Computed values

1. delafossite AgInO2 (R-3m), +3.6% shear deformation between [11-20] and [0001]: r²SCAN energy relative to the unstrained cell 0.635 meV/atom, shear stress 0.355 GPa
2. Cd2HfTiO6 (R3), +1.5% uniaxial strain along [0001]: GGA-PBEsol energy relative to the unstrained cell 1.130 meV/atom, uniaxial stress, positive in tension 2.182 GPa
3. Bi4Pt4Ti3 (I-42m), -2% equibiaxial strain in (100): PET-OMAD-S (machine-learned potential) energy relative to the unstrained cell 7.001 meV/atom, mean in-plane stress, positive in tension -2.460 GPa
4. Mo3S4 (R-3), -2.25% uniaxial strain along [1-100]: BEEF-vdW energy relative to the unstrained cell 2.250 meV/atom, uniaxial stress, positive in tension -1.508 GPa
5. Al2Ir (Fm-3m), uniaxial strain ε = +1% along [111]: CHGNet 0.3.0 (machine-learned potential) energy relative to the unstrained cell 0.028 meV/atom, uniaxial stress, positive in tension 0.158 GPa
6. CoB (Pnma), +1.5% shear strain between [100] and [010]: r²SCAN energy relative to the unstrained cell 0.931 meV/atom, shear stress 2.647 GPa
7. AlCZr3 (Pm-3m), -1% equibiaxial strain in (001): PET-OMat-S (machine-learned potential) energy relative to the unstrained cell 3.278 meV/atom, mean in-plane stress, positive in tension -2.869 GPa
8. CsPbBr3 (P4/mbm), -2% uniaxial strain along [100]: GGA-PBEsol energy relative to the unstrained cell 0.629 meV/atom, uniaxial stress, positive in tension -0.245 GPa
9. ferruccite (BF4Na) (Cmcm), uniaxial strain ε = +2.4% along [001]: GGA-PBEsol energy relative to the unstrained cell 0.636 meV/atom, uniaxial stress, positive in tension 1.221 GPa
10. GePu (Pnma), +1.5% equibiaxial strain in (100): PET-OMat-S (machine-learned potential) (remark: doubtful: it relaxed to a cell whose proportions differ from the given one's by over 8%) energy relative to the unstrained cell 2.526 meV/atom, mean in-plane stress, positive in tension 1.060 GPa
11. Ga5RuU (P4/mmm), +3.6% shear deformation between [110] and [001]: PET-OMat-S (machine-learned potential) (remark: not the ground state) energy relative to the unstrained cell 5.821 meV/atom, shear stress 2.850 GPa
12. I4KSb (C2/m), under biaxial strain of +1.5% in the (100) plane, other dimensions fixed: MACE-MPA-0+D3(BJ) (machine-learned potential) energy relative to the unstrained cell 1.549 meV/atom, mean in-plane stress, positive in tension 0.348 GPa
13. Cu2CdSnSeTe3 (Cm), -3% uniaxial strain along [100], other dimensions held: r²SCAN energy relative to the unstrained cell 7.304 meV/atom, uniaxial stress, positive in tension -2.691 GPa
14. BiCuO2 (P21/m), under biaxial strain of -2.25% in the (001) plane, other dimensions fixed: PET-OMAD-S (machine-learned potential) energy relative to the unstrained cell 7.385 meV/atom, mean in-plane stress, positive in tension -3.471 GPa
15. KLiO2Zn (C2/m), uniaxial strain ε = +2.4% along [001]: SevenNet-l3i5 (machine-learned potential) energy relative to the unstrained cell 2.190 meV/atom, uniaxial stress, positive in tension 2.161 GPa
16. Nb7Sn (I4/mmm), -1.2% equibiaxial strain in (110): MACE-MPA-0 (machine-learned potential) energy relative to the unstrained cell 3.768 meV/atom, mean in-plane stress, positive in tension -2.733 GPa